Computed values

bare Si(111), with adatoms and rest atoms (2×2), Cl atom (in Cl3Zr; bonded to Zr; one of 3 alike) of reacted ZrCl4 (split into Cl3Zr (on Si) and Cl (on Si)), coverage 0.65 per nm² / r2SCAN ΔSCF on r2SCAN+rVV10 geometries (remark: its lab check passed, but had no case like this; the real surface's full reconstruction is left out; other products may be lower) / core-level Cl 2p3/2 binding energy (from the vacuum level of the adsorbate-free surface, calibrated to one measured line) 203.45 eV
bare, unpassivated (001) surface of the C54 polymorph of TiSi₂, Cl atom (in Cl2MoO; bonded to Mo, and to Ti of the surface; Cl-Mo 2.44 Å, Cl-surface Ti 2.58 Å) of reacted MoOCl4 (split into Cl2Mo (on Si and Ti), O (on Si and Ti) and 2 × Cl (on Ti)), θ = 0.64 nm⁻² / PBEsol ΔSCF on r2SCAN+rVV10 geometries (remark: its lab check passed, but had no case like this; the thin slab distorts; the surface is metastable, as it has a lower form; other products may be lower) / core-level Cl 2p3/2 binding energy (from the Fermi level, calibrated to one measured line) 198.40 eV
Al₂O₃ (amorphous, bare surface), Cl atom (bonded to Al of the surface) of reacted SiH2Cl2 (split into ClH2Si (on O) and Cl (on Al)), θ = 0.90 nm⁻² / r2SCAN ΔSCF on r2SCAN+rVV10 geometries (remark: its lab check passed, but had no case like this; one small patch, and a learned potential made the glass; other products may be lower) / core-level Cl 2p3/2 binding energy (from the vacuum level of the adsorbate-free surface, calibrated to one measured line) 204.34 eV
hydroxylated wurtzite ZnO(0001), with 5.6 bridging OH per nm², Cl atom (in AlCl2; bonded to Al) of reacted AlCl3 (split into AlCl2 (on O and Zn) and Cl (on Zn)), coverage 0.92 per nm² / PBEsol ΔSCF on r2SCAN+rVV10 geometries (remark: its lab check passed, but had no case like this; the slab has an unscreened polarization field; the slab's own field lowers the top's lines by roughly 0.2 eV against the substrate's; other products may be lower) / core-level Cl 2p3/2 binding energy (from the vacuum level of the adsorbate-free surface, calibrated to one measured line) 202.40 eV